First-principles data

formula  space group  method  cell volume per atom [Å^3/atom]
Cu12Cd6Sn5MoTe18Se5Br  P1  r2SCAN+rVV10  28
Te24O49  P1  r2SCAN+rVV10  15
CaAlAs (calcium aluminum arsenide)  P4/nmm  r2SCAN+rVV10  25
Mg5Cr7O16  Cmm2  r²SCAN  10